HSE gives the point defect $\mathrm{Cd_{Ga}}$ in wurtzite gallium mononitride (charge 0, spin 1/2, about Cs symmetry, nucleus: Ga with 4 N at 1.91 to 1.95 Å, 4.77 Å from the atom with the most spin, mean of 2 alike) a ⁶⁹Ga quadrupole coupling constant of -8.30 MHz, an electric field gradient asymmetry parameter of 0.12, a site spin magnetisation (Voronoi-cell integration) of 0.000 electrons, a l = 0 projected spin population in the atom's PAW sphere of -0.001 electrons and an atomic d spin population ρ$_{d}$ (PAW sphere) of 0.001 electrons.